{"formula": "SrTa2V2O11", "sg": "Cc", "xc": "DFT (r2SCAN)", "net magnetic moment μ [Bohr magnetons per atom]": 0.0}
{"formula": "CsAlTe2", "sg": "C2/c", "xc": "r²SCAN+rVV10", "ΔHf [eV atom⁻¹]": -1.0}
{"formula": "RbNaMgSb", "sg": "P4/nmm", "xc": "DFT (r2SCAN)", "width of the transparency window above the lowest plasmon [eV]": 0.44, "spectral width of the hyperbolic region [eV]": 0.68, "CIELAB chroma C*ab": 22, "color coordinate L*": 54, "red–green coordinate a*": 22, "b* (yellowness/blueness)": -1}
{"formula": "ordered Sc3Os3Ge1.5Si0.5B", "sg": "P-6", "xc": "r²SCAN, with independent particles", "imaginary refractive index k of the film at 365 nm": 2.72, "film refractive index at 365 nm": 3.80}
{"formula": "LiAgCdSnSe2S2", "sg": "C2", "xc": "hybrid DFT (HSE06)", "calculated band gap Eg [eV]": 2.0}
{"formula": "Zn4Al2Te5", "sg": "I4_1/amd", "case": "(101) surface", "xc": "r²SCAN+rVV10", "specific surface energy [J/m²]": 0.6}
{"formula": "SiN2", "sg": "Pa-3", "xc": "TASK", "calculated band gap Eg [eV]": 6.2}
{"formula": "CuCd2AlTe4", "sg": "I-4", "xc": "r²SCAN+rVV10", "theoretical density [g/cm³]": 5.61, "E_compound − E_competing phases [meV per atom]": 3, "E_coh [eV atom⁻¹]": 3.02}